| crystal | space group | theory | result |
|---|---|---|---|
| AlW3V3 | P-1 | r²SCAN | plasma frequency 2.55 eV; rms Fermi velocity 2.11 ×10⁵ m/s; resistivity times mean free path 17.5 ×10⁻¹⁶ Ω m²; lowest plasma frequency 2.29 eV; highest plasma frequency 2.81 eV; resistivity times mean free path along best axis 14.9 ×10⁻¹⁶ Ω m² |
| TiNi14Cu | P4/mmm | r²SCAN | plasma frequency 3.74 eV; rms Fermi velocity 2.24 ×10⁵ m/s; resistivity times mean free path 10.9 ×10⁻¹⁶ Ω m²; lowest plasma frequency 3.08 eV; highest plasma frequency 4.02 eV; resistivity times mean free path along best axis 10.1 ×10⁻¹⁶ Ω m² |
| Ba2N2I | C2/c | r2SCAN+rVV10 | plasma frequency 1.18 eV; rms Fermi velocity 1.90 ×10⁵ m/s; resistivity times mean free path 90.3 ×10⁻¹⁶ Ω m²; lowest plasma frequency 0.19 eV; highest plasma frequency 1.88 eV; resistivity times mean free path along best axis 39.3 ×10⁻¹⁶ Ω m² |
| NiLiCs2Br6 | P-3m1 | r2SCAN+U+rVV10 | plasma frequency 1.09 eV; rms Fermi velocity 2.29 ×10⁵ m/s; resistivity times mean free path 99.5 ×10⁻¹⁶ Ω m²; lowest plasma frequency 0.21 eV; highest plasma frequency 1.32 eV; resistivity times mean free path along best axis 67.6 ×10⁻¹⁶ Ω m² |
| PtRhZrMg | F-43m | r²SCAN | plasma frequency 5.80 eV; rms Fermi velocity 5.90 ×10⁵ m/s; resistivity times mean free path 9.11 ×10⁻¹⁶ Ω m² |
| ZrHf3Sb2P2 | P3m1 | r²SCAN | plasma frequency 2.53 eV; rms Fermi velocity 4.69 ×10⁵ m/s; resistivity times mean free path 40.0 ×10⁻¹⁶ Ω m²; lowest plasma frequency 2.24 eV; highest plasma frequency 2.66 eV; resistivity times mean free path along best axis 35.8 ×10⁻¹⁶ Ω m² |
| Bi2AgTi6 | P-62m | r²SCAN | plasma frequency 2.37 eV; rms Fermi velocity 2.34 ×10⁵ m/s; resistivity times mean free path 21.2 ×10⁻¹⁶ Ω m²; lowest plasma frequency 1.03 eV; highest plasma frequency 3.83 eV; resistivity times mean free path along best axis 8.28 ×10⁻¹⁶ Ω m² |
| PtIn4 | P4/mmm | r²SCAN | plasma frequency 6.88 eV; rms Fermi velocity 10.3 ×10⁵ m/s; resistivity times mean free path 11.3 ×10⁻¹⁶ Ω m²; lowest plasma frequency 6.75 eV; highest plasma frequency 7.12 eV; resistivity times mean free path along best axis 10.8 ×10⁻¹⁶ Ω m² |
| CuPr4Br5 | C2/m | r2SCAN+rVV10 | plasma frequency 1.19 eV; rms Fermi velocity 2.03 ×10⁵ m/s; resistivity times mean free path 77.0 ×10⁻¹⁶ Ω m²; lowest plasma frequency 0.70 eV; highest plasma frequency 1.54 eV; resistivity times mean free path along best axis 47.4 ×10⁻¹⁶ Ω m² |
| Zn4ZrSc3 | P4/mmm | r²SCAN | plasma frequency 3.39 eV; rms Fermi velocity 3.44 ×10⁵ m/s; resistivity times mean free path 16.5 ×10⁻¹⁶ Ω m²; lowest plasma frequency 2.72 eV; highest plasma frequency 3.68 eV; resistivity times mean free path along best axis 14.2 ×10⁻¹⁶ Ω m² |
| BaAgAu2Sn | I-4m2 | r²SCAN | plasma frequency 4.50 eV; rms Fermi velocity 6.84 ×10⁵ m/s; resistivity times mean free path 18.0 ×10⁻¹⁶ Ω m²; lowest plasma frequency 3.27 eV; highest plasma frequency 5.00 eV; resistivity times mean free path along best axis 14.8 ×10⁻¹⁶ Ω m² |
| Al5Ni3 | C2/c | r²SCAN | plasma frequency 4.46 eV; rms Fermi velocity 6.67 ×10⁵ m/s; resistivity times mean free path 17.3 ×10⁻¹⁶ Ω m²; lowest plasma frequency 3.94 eV; highest plasma frequency 4.74 eV; resistivity times mean free path along best axis 15.3 ×10⁻¹⁶ Ω m² |
| Ba3Cu2Si4 | C2/m | r²SCAN | plasma frequency 2.76 eV; rms Fermi velocity 3.31 ×10⁵ m/s; resistivity times mean free path 25.7 ×10⁻¹⁶ Ω m²; lowest plasma frequency 1.66 eV; highest plasma frequency 3.54 eV; resistivity times mean free path along best axis 19.2 ×10⁻¹⁶ Ω m² |
| CaCu2P2 | P4/nmm | r²SCAN | plasma frequency 4.58 eV; rms Fermi velocity 6.33 ×10⁵ m/s; resistivity times mean free path 16.3 ×10⁻¹⁶ Ω m²; lowest plasma frequency 2.25 eV; highest plasma frequency 5.38 eV; resistivity times mean free path along best axis 12.1 ×10⁻¹⁶ Ω m² |
| GaAu2RhBa8 | Cmmm | r²SCAN | plasma frequency 1.78 eV; rms Fermi velocity 2.70 ×10⁵ m/s; resistivity times mean free path 44.1 ×10⁻¹⁶ Ω m²; lowest plasma frequency 1.57 eV; highest plasma frequency 1.97 eV; resistivity times mean free path along best axis 38.5 ×10⁻¹⁶ Ω m² |
| Ru2NiCeB2 | Cmmm | r²SCAN | plasma frequency 3.37 eV; rms Fermi velocity 2.95 ×10⁵ m/s; resistivity times mean free path 16.7 ×10⁻¹⁶ Ω m²; lowest plasma frequency 2.93 eV; highest plasma frequency 3.86 eV; resistivity times mean free path along best axis 11.7 ×10⁻¹⁶ Ω m² |
| Pd3Au3Te8 | R-3m | r2SCAN+rVV10 | plasma frequency 2.94 eV; rms Fermi velocity 3.82 ×10⁵ m/s; resistivity times mean free path 23.4 ×10⁻¹⁶ Ω m²; lowest plasma frequency 2.93 eV; highest plasma frequency 2.94 eV; resistivity times mean free path along best axis 23.0 ×10⁻¹⁶ Ω m² |
| AlNiZr2 | P-1 | r²SCAN | plasma frequency 2.64 eV; rms Fermi velocity 2.59 ×10⁵ m/s; resistivity times mean free path 19.8 ×10⁻¹⁶ Ω m²; lowest plasma frequency 2.21 eV; highest plasma frequency 3.12 eV; resistivity times mean free path along best axis 15.3 ×10⁻¹⁶ Ω m² |
| SnCo2Sc2 | Immm | r²SCAN | plasma frequency 3.07 eV; rms Fermi velocity 3.69 ×10⁵ m/s; resistivity times mean free path 22.2 ×10⁻¹⁶ Ω m²; lowest plasma frequency 1.94 eV; highest plasma frequency 4.42 eV; resistivity times mean free path along best axis 11.8 ×10⁻¹⁶ Ω m² |
| Y2Ag3Sn | Fmmm | r²SCAN | plasma frequency 3.18 eV; rms Fermi velocity 3.96 ×10⁵ m/s; resistivity times mean free path 21.3 ×10⁻¹⁶ Ω m²; lowest plasma frequency 3.09 eV; highest plasma frequency 3.26 eV; resistivity times mean free path along best axis 18.7 ×10⁻¹⁶ Ω m² |
| Sn2Zn4Zr3 | C2/m | r²SCAN | plasma frequency 2.40 eV; rms Fermi velocity 4.75 ×10⁵ m/s; resistivity times mean free path 42.4 ×10⁻¹⁶ Ω m²; lowest plasma frequency 1.79 eV; highest plasma frequency 3.00 eV; resistivity times mean free path along best axis 29.3 ×10⁻¹⁶ Ω m² |
| ZrFe2B2 | I4/mmm | r²SCAN | plasma frequency 4.33 eV; rms Fermi velocity 5.13 ×10⁵ m/s; resistivity times mean free path 14.2 ×10⁻¹⁶ Ω m²; lowest plasma frequency 3.82 eV; highest plasma frequency 5.20 eV; resistivity times mean free path along best axis 10.9 ×10⁻¹⁶ Ω m² |
| Ti4GeAsN2 | P-6m2 | r²SCAN | plasma frequency 4.11 eV; rms Fermi velocity 4.40 ×10⁵ m/s; resistivity times mean free path 14.4 ×10⁻¹⁶ Ω m²; lowest plasma frequency 2.85 eV; highest plasma frequency 4.62 eV; resistivity times mean free path along best axis 11.4 ×10⁻¹⁶ Ω m² |
| SrLaNi10 | Pmmm | r²SCAN | plasma frequency 3.74 eV; rms Fermi velocity 3.27 ×10⁵ m/s; resistivity times mean free path 13.6 ×10⁻¹⁶ Ω m²; lowest plasma frequency 3.46 eV; highest plasma frequency 4.10 eV; resistivity times mean free path along best axis 11.1 ×10⁻¹⁶ Ω m² |
| InRuMg | Cmcm | r²SCAN | plasma frequency 3.47 eV; rms Fermi velocity 4.34 ×10⁵ m/s; resistivity times mean free path 19.1 ×10⁻¹⁶ Ω m²; lowest plasma frequency 3.04 eV; highest plasma frequency 3.69 eV; resistivity times mean free path along best axis 16.9 ×10⁻¹⁶ Ω m² |
| Sn3PdLa2 | Cm | r²SCAN | plasma frequency 1.86 eV; rms Fermi velocity 2.67 ×10⁵ m/s; resistivity times mean free path 40.4 ×10⁻¹⁶ Ω m²; lowest plasma frequency 1.65 eV; highest plasma frequency 2.07 eV; resistivity times mean free path along best axis 33.6 ×10⁻¹⁶ Ω m² |
| In2ZrHf | P4/mmm | r²SCAN | plasma frequency 4.90 eV; rms Fermi velocity 5.96 ×10⁵ m/s; resistivity times mean free path 12.6 ×10⁻¹⁶ Ω m²; lowest plasma frequency 4.27 eV; highest plasma frequency 5.18 eV; resistivity times mean free path along best axis 11.3 ×10⁻¹⁶ Ω m² |
| Al2CuIr2FeTi2 | P-4m2 | r²SCAN | plasma frequency 3.45 eV; rms Fermi velocity 3.65 ×10⁵ m/s; resistivity times mean free path 15.9 ×10⁻¹⁶ Ω m²; lowest plasma frequency 3.33 eV; highest plasma frequency 3.50 eV; resistivity times mean free path along best axis 15.4 ×10⁻¹⁶ Ω m² |
| PtRu2Ta3 | Cmmm | r²SCAN | plasma frequency 4.73 eV; rms Fermi velocity 4.17 ×10⁵ m/s; resistivity times mean free path 10.4 ×10⁻¹⁶ Ω m²; lowest plasma frequency 3.59 eV; highest plasma frequency 5.21 eV; resistivity times mean free path along best axis 8.00 ×10⁻¹⁶ Ω m² |
| Ag3F | Pmm2 | r²SCAN | plasma frequency 5.67 eV; rms Fermi velocity 10.8 ×10⁵ m/s; resistivity times mean free path 17.1 ×10⁻¹⁶ Ω m²; lowest plasma frequency 2.31 eV; highest plasma frequency 6.90 eV; resistivity times mean free path along best axis 11.9 ×10⁻¹⁶ Ω m² |
| In4AgPt3Ba2 | P-4m2 | r²SCAN | plasma frequency 3.89 eV; rms Fermi velocity 5.22 ×10⁵ m/s; resistivity times mean free path 18.1 ×10⁻¹⁶ Ω m²; lowest plasma frequency 3.05 eV; highest plasma frequency 4.25 eV; resistivity times mean free path along best axis 14.7 ×10⁻¹⁶ Ω m² |
| ZnCuMg2 | P4/mmm | r²SCAN | plasma frequency 7.97 eV; rms Fermi velocity 12.1 ×10⁵ m/s; resistivity times mean free path 9.81 ×10⁻¹⁶ Ω m²; lowest plasma frequency 7.92 eV; highest plasma frequency 8.08 eV; resistivity times mean free path along best axis 9.80 ×10⁻¹⁶ Ω m² |